Crystal  Theory  Remark  Result
one Ir atom on free-standing monolayer 1H-WS2 with O in place of one S of the upper face  r2SCAN+rVV10  this method missed its lab check  energy relative to the free atom (at the transition state for passing through) 0.71 eV; energy relative to bulk Ir (at the transition state for passing through) 8.30 eV; energy relative to an adatom on the pristine sheet (at the transition state for passing through) 3.52 eV
W adatom on a free-standing 1H-MoS₂ monolayer with a nearest-neighbour S divacancy in the top layer  r2SCAN+rVV10  this method missed its lab check  energy relative to the free atom (at the transition state for passing through) -2.77 eV; energy relative to bulk W (at the transition state for passing through) 5.59 eV; energy relative to an adatom on the pristine sheet (at the transition state for passing through) -0.84 eV
one Hf atom on free-standing monolayer h-BN with a single N vacancy  r2SCAN+rVV10  this method missed its lab check; the highest hop lies on one face, not in the crossing  energy relative to the free atom (at the transition state for passing through) -1.99 eV; energy relative to bulk Hf (at the transition state for passing through) 4.70 eV; energy relative to an adatom on the pristine sheet (at the transition state for passing through) -1.12 eV
one Pd atom on defect-free freestanding single-layer 1T-HfSe₂  HSE06+rVV10 on r2SCAN+rVV10 geometries  the same calculation in r2SCAN+rVV10 missed its lab check; may not be converged  energy relative to the free atom (at the transition state for passing through) -1.07 eV